DFT-r2SCAN run on ScNi5 [P6/mmm] finished: bulk modulus K = 178 GPa
DFT-r2SCAN run on TiCrC2 [P63/mmc] finished: atomic volume = 9.1 Å³/atom